Simulation summary

the gas-phase formation of GeH2(OCH3)2 and H2 from GeH3OCH3 and CH3OH by protonolysis was studied in ωB97X-D3(BJ), where its length of the reacting Ge–H bond in the first reactant equals 1.54 Å, its BO_Mayer(Ge–H) of the reacting bond in reactant 1 equals 0.94, its atomic charge of Ge in the first reactant from Hirshfeld population analysis equals 0.38 e, its separation between the H and O atoms of the second reactant's reacting bond equals 0.96 Å and its MBO of the reacting H–O bond in reactant 2 equals 0.98. Within ωB97X-D3(BJ), the gas-phase formation of GeHF3 and H2 from GeH2F2 and HF by protonolysis is found to have a length of the reacting Ge–H bond in the first reactant of 1.53 Å, a BO_Mayer(Ge–H) of the reacting bond in reactant 1 of 0.93, an atomic charge of Ge in the first reactant from Hirshfeld population analysis of 0.55 e, a separation between the H and F atoms of the second reactant's reacting bond of 0.93 Å and a MBO of the reacting H–F bond in reactant 2 of 0.97.